A thin (001)-oriented layer of TiPt₄ (about 14 Å thick (on the ordered crystal's own axes), with Ni for the outermost Pt) was studied in DFT-LDA, where its work function φ equals 4.15 eV.